The etch step (*O)2Si(OH)2 + H2O(g) → (*O)Si(OH)3 + *OH (H2O breaking the Si-O back bond, with a neighbouring group of the surface as the proton's relay; once the site has reacted with 1 H2O) on low-cristobalite SiO2(101) carrying 4.9 single silanol (≡Si–OH) sites per nm² (1.63 nm² cell) was studied in r2SCAN+rVV10, where its length of the new Si-O bond in the product equals 1.64 Å, its length of the new O-H bond in the product (shorter of two) equals 0.96 Å and its length of the new O-H bond in the product (longer of two) equals 0.97 Å.